Computed values

- LiGeP$_{2}$ [I$\bar{4}$2d]: WC electronic density of states near the Fermi level (within about 0.2 eV) 0.724 states/eV per atom
- HfMoS4 [Pm]: LDA electronic density of states near the Fermi level (within about 0.2 eV) 0.543 states/eV per atom
- Zr$_{5}$In [Cmmm]: LDA (VWN) (remark: doubtful: the average over energy may be far from the value at the Fermi level itself, and can even change the other way) electronic density of states near the Fermi level (within about 0.2 eV) 1.200 states/eV per atom
- InB$_{3}$P$_{3}$Sb [R3m]: PBEsol electronic density of states near the Fermi level (within about 0.2 eV) 0.183 states/eV per atom, shear modulus (VRH average) 49.71 GPa, Hill-averaged Young's modulus 128.1 GPa, elastic stiffness coefficient c$_{11}$ 158.1 GPa, elastic stiffness coefficient c$_{12}$ 38.36 GPa, elastic stiffness coefficient c$_{13}$ 76.22 GPa
- ScTiN [P$\bar{6}$m2], fixed ScZrN cell: r2SCAN+D3(BJ)-ATM electronic density of states near the Fermi level (within about 0.2 eV) 0.555 states/eV per atom
- Ta$_{3}$In [P4/mmm]: r2SCAN electronic density of states near the Fermi level (within about 0.2 eV) 0.515 states/eV per atom, avg. Fermi velocity v$_{F}$ 4.206 10⁵ m/s
- LaLu$_{2}$NO$_{2}$ [P$\bar{3}$m1]: BEEF-vdW electronic density of states near the Fermi level (within about 0.2 eV) 0.178 states/eV per atom
- Ta$_{4}$BN [I$\bar{4}$m2]: AM05 electronic density of states near the Fermi level (within about 0.2 eV) 0.686 states/eV per atom
- In$_{3}$O$_{4}$I [P4/mmm], fixed Bi$_{3}$O$_{4}$I cell: PBEsol electronic density of states near the Fermi level (within about 0.2 eV) 0.117 states/eV per atom
- Nb$_{3}$WMo$_{4}$ [P4/mmm]: LDA electronic density of states near the Fermi level (within about 0.2 eV) 0.537 states/eV per atom
- Pd$_{3}$Al [I4/mmm]: rev-vdW-DF2 electronic density of states near the Fermi level (within about 0.2 eV) 0.487 states/eV per atom, avg. Fermi velocity v$_{F}$ 5.064 10⁵ m/s
- Fe$_{2}$CoPt$_{2}$Ni [P4mm]: r2SCAN+rVV10 electronic density of states near the Fermi level (within about 0.2 eV) 0.820 states/eV per atom, spin polarisation near the Fermi level -65.78 %, largest atomic spin magnetic moment 3.227 Bohr magnetons
- HfTiSe$_{4}$ [P2/m], at 1 gigapascals: optB88-vdW electronic density of states near the Fermi level (within about 0.2 eV) 0.222 states/eV per atom
- BaCuAs$_{2}$ [Cmcm], (001) biaxial strain, ε$_{∥}$ = -1.5%, ε$_{⊥}$ = 0: LDA electronic density of states near the Fermi level (within about 0.2 eV) 0.338 states/eV per atom
- ScGa$_{2}$ [Cmcm]: r2SCAN+D3(BJ) electronic density of states near the Fermi level (within about 0.2 eV) 0.503 states/eV per atom
- DyFe2O6 [P-31m]: PBEsol+SOC electronic density of states near the Fermi level (within about 0.2 eV) 1.390 states/eV per atom, largest atomic spin magnetic moment 4.756 Bohr magnetons, magnitude of the largest atomic orbital magnetic moment 2.534 Bohr magnetons